Calculated properties

## Ge4SiC5 [Cm], +0.5% uniaxial strain along [010]
r²SCAN results
first-shell Ge bond distance (max.): 2.023 Å
mean ε_trans: -0.107 %